formula  space group  theory  remark  result
La6Ge2Sb3Te  C2/m  r²SCAN+rVV10  -  bulk elastic modulus 58 GPa
HgSb2F12  P-1  r²SCAN+rVV10  -  electron effective mass 0.74 m_e
PtIn6Ga2O8  Fm-3m  r²SCAN  -  modulus of elasticity in shear 59.4 GPa; Young's modulus 157 GPa; Poisson's ratio (μ) 0.32; density ρ 7.58 g/cm³; bulk modulus 144 GPa; universal anisotropy factor AU 0.56
Sc4Ga5Al  P4/m  r²SCAN  -  modulus of elasticity in shear 59.9 GPa; Young's modulus 147 GPa; Poisson's ratio (μ) 0.23; density ρ 4.98 g/cm³; bulk modulus 89.6 GPa; universal anisotropy factor AU 0.31
Cs2LiInSb2  Ibam  r²SCAN+rVV10  -  Sb-site Vzz -21.4 ×10²¹ V/m²; Sb quadrupolar asymmetry parameter ηQ 0.05; magnitude of CQ(Sb) 281 MHz; highest NQR transition frequency for Sb 84.2 MHz
CaMgPtSn  Cmc21  r²SCAN  -  reflectance at a wavelength of 450 nm 47 %; reflectance at a wavelength of 550 nm 46 %; reflectance at a wavelength of 633 nm 48 %; reflectance at a wavelength of 650 nm 48 %
Cs2LiIn3F12  R-3m  r²SCAN  -  distance between the nearest indium and fluorine atoms 2.01 Å; distance between the nearest lithium and fluorine atoms 2.04 Å; distance between the nearest cesium and fluorine atoms 3.21 Å
Ba8PdAu4  R-3m  r²SCAN  -  N(EF) with SOC 0.69 per eV per atom
PdRhTeO6  P-31c  HSE  -  size of the largest magnetic moment inside any palladium atomic sphere 0.65 μ_B
GdMnO3  Pnma  r²SCAN+U shifted to the HSE06 gap  -  calculated excess of the optical onset over the energy gap 0.80 eV; direct absorption onset at α = 10 μm⁻¹ 2.91 eV; absorption coefficient at 589 nm from direct transitions 0.018 per μm; photovoltaic efficiency limit of a 0.5 μm film from direct optical transitions 7.1 %
BNH2F2  Cmc21  r²SCAN+rVV10 shifted to the HSE06 gap  -  direct absorption onset at α = 1 μm⁻¹ 9.99 eV; calculated excess of the optical onset over the energy gap 0.06 eV; direct absorption onset at α = 10 μm⁻¹ 11.30 eV; absorption coefficient at 589 nm from direct transitions 0.00 per μm; photovoltaic efficiency limit of a 0.5 μm film from direct optical transitions 0.0 %
Sr2PdGaN  P21/m  r²SCAN  -  reflectance at a wavelength of 450 nm 30 %; reflectance at a wavelength of 550 nm 30 %; reflectance at a wavelength of 633 nm 42 %; reflectance at a wavelength of 650 nm 42 %
TiMnSi4  P2  r²SCAN  -  plasma frequency 1.83 eV; root-mean-square Fermi velocity 2.14 ×10⁵ m/s; product of resistivity and mean free path 33.5 ×10⁻¹⁶ Ω m²; smallest intraband plasma frequency 1.51 eV; ωp,max 2.29 eV; best-axis ρλ 21.5 ×10⁻¹⁶ Ω m²
Na3Pm2AcS6  C2/m  HSE  4f levels left out  calculated bandgap 3.22 eV
MnCu14Al  Amm2  r²SCAN  -  N_3d(EF) of Mn in states/(eV·Mn atom) 0.79; N_3d(EF) of Cu in states/(eV·Cu atom) 0.11; N_3p(EF) of Al in states/(eV·Al atom) 0.56
AgFe3(SO4)2(OH)6  R-3m  HSE  -  calculated bandgap 3.51 eV
CaCo2Ga3  Cmcm  r²SCAN  -  log-log slope of magnetic moment versus volume 1.09; bulk modulus 91.5 GPa
Sc2Zn5Al  Amm2  r²SCAN  -  formation energy per atom -0.34 eV atom⁻¹
Y4BiAs3  P63/mmc  r²SCAN+rVV10  -  plasma frequency 2.42 eV; root-mean-square Fermi velocity 5.38 ×10⁵ m/s; product of resistivity and mean free path 46.7 ×10⁻¹⁶ Ω m²; smallest intraband plasma frequency 0.43 eV; ωp,max 2.95 eV; best-axis ρλ 31.6 ×10⁻¹⁶ Ω m²
ScSAt  Pmmn  r²SCAN shifted to the HSE06 gap+SOC  -  long-wavelength refractive index 2.55; electronic part of the relative permittivity (εel) 6.49; n(589 nm) 3.01; Δn (long-wavelength limit) 0.282; birefringence (λ = 589 nm) 0.628; direct absorption onset at α = 1 μm⁻¹ 2.00 eV
Sc(SeO3)Br  Pnma  r²SCAN  -  hole mass along the a-axis 3.5 m_e; mh* along c 4.9 m_e; hole eff. mass (b direction) 5.1 m_e
Ba2FePaS5  Cmc21  r²SCAN+rVV10  -  net magnetic moment μ 0.00 μB per atom
Ho3Al5O12  Ia-3d  r²SCAN  -  formation energy per atom -3.61 eV atom⁻¹
LaPt2CuGa  I-4m2  r²SCAN  -  ρλ along the worst axis 20.2 ×10⁻¹⁶ Ω m²